Hf5Pd2 (space group I4/mmm)
functional: PET-OMat-S (machine-learned potential)
Hill shear modulus: 45.24 GPa
E_VRH: 119.1 GPa
elastic constant C11: 150.8 GPa
elastic constant C12: 72.66 GPa
elastic constant C13: 95.84 GPa
elastic constant C33: 145.0 GPa

GeH₃BCl₅NSi (space group P2₁/m), at 1 GPa
functional: rVV10
volume: 18.2 Å³ per atom

Ag₄AlGa₃Te₈ (space group C2)
functional: SevenNet-l3i5 (machine-learned potential)
ΔHf: -0.31 eV per atom

LaYIn₂O₆ (space group P4/mmm)
functional: MACE-MPA-0 (machine-learned potential)
remark: without LO-TO splitting
highest optical phonon frequency at Γ: 736 cm-1

AlFeO₃ (space group R-3c)
functional: HSE06
largest local spin magnetic moment μ_spin: 4.285 Bohr magnetons

Ca2PdH4 (space group I4/mmm)
functional: SOGGA11
volume: 13.1 Å³ per atom

AuSi₄Sb₂ (space group C2/m), -2% biaxial strain in the (001) plane
functional: PBEsol
density of states within about 0.2 eV of the Fermi energy: 0.304 states/eV per atom
total energy per atom referenced to zero strain: 9.065 meV atom⁻¹
mean in-plane stress σ∥ (positive = tensile): -3.533 GPa

Sr₂GaP₂O₈F₂ (space group P2₁/c), +0.75% biaxial strain in the (001) plane
functional: AM05
theoretical band gap Eg: 0.00 eV

InAl₅As₃P₃ (space group P3m1), -0.75% uniaxial strain along [11-20]
functional: r²SCAN
remark: doubtful
conduction-band effective mass: 0.33 m_e

TiPtTe4 (space group P2/m), at 0.5 GPa
functional: rev-vdW-DF2
density of states within about 0.2 eV of the Fermi energy: 0.641 states/eV per atom

Fe₂BC₃ (space group Fmm2), on the lattice of Ru2BC3
functional: PBEsol
magnetization M: 0.79 Bohr magnetons per atom

MnFe₃Ni₁₂ (space group P4/mmm)
functional: PBEsol
density of states within about 0.4 eV of the Fermi energy: 0.847 states/eV per atom
spin polarization near the Fermi level: -38.39 %
Hill shear modulus: 111.4 GPa
E_VRH: 286.1 GPa
elastic constant C11: 311.8 GPa
elastic constant C12: 172.2 GPa

TiSn₃Se₈, ultrathin sheet, +1.5% uniaxial strain in its plane, at right angles to a shortest lattice vector, other dimensions held
functional: r²SCAN
total energy per atom referenced to zero strain: 1.846 meV atom⁻¹
in-plane uniaxial stress (+ tensile, − compressive): 0.913 N/m

Ir9Pt (space group P-6m2)
functional: MACE-MPA-0 (machine-learned potential)
ΔHf: 0.08 eV per atom

BaTaCoO₆ (space group P312), spins 120° spiral
functional: PBEsol
mean NN distance: 1.955 Å

Ru₆CoRh (space group Pm-3)
functional: PBEsol
density of states within about 0.2 eV of the Fermi energy: 1.185 states/eV per atom
spin polarization near the Fermi level: -7.59 %
largest local spin magnetic moment μ_spin: 0.939 Bohr magnetons

CoGaO3 (space group P63/mmc)
functional: r²SCAN
hole eff. mass (directional harmonic avg.): 6.908 m_e
median optical transition energy: 4.549 eV

ZnSiO₃ (space group Ibam), +2% uniaxial strain along [001]
functional: DD-r2SCANH
theoretical band gap Eg: 7.66 eV

Y₄AuAsSe₂ (space group P2/m), +0.8% uniaxial strain along [010]
functional: SevenNet-l3i5 (machine-learned potential)
volume: 25.3 Å³ per atom

MnPtTe (space group R3m)
functional: OFR2
theoretical band gap Eg: 0.00 eV

LuCuO₃ (space group Pbcm)
functional: sX-LDA
onset energy of strong light absorption (abs. coeff. 10/μm): 3.168 eV
reflectivity at 589 nm: 20.26 %
real part of the complex refractive index at 589 nm: 2.637
k (589 nm): 0.000
real part of the complex refractive index at 193 nm: 1.595
k (193 nm): 0.566

CoCu₆Al₇ (space group P2/m)
functional: r²SCAN
ΔHf: -0.26 eV per atom

Ta4VW (space group C2/m), +2.25% shear strain between [010] and [001]
functional: PET-OMAD-S (machine-learned potential)
total energy per atom referenced to zero strain: 0.812 meV atom⁻¹
shear stress τ: 0.694 GPa

ordered BaSn₀.₇₅Ge₂.₂₅ (space group Cm), -0.8% uniaxial strain along [001]
functional: PBEsol
density of states within about 0.4 eV of the Fermi energy: 0.428 states/eV per atom
total energy per atom referenced to zero strain: 0.361 meV atom⁻¹
σ (uniaxial, tension positive): -0.617 GPa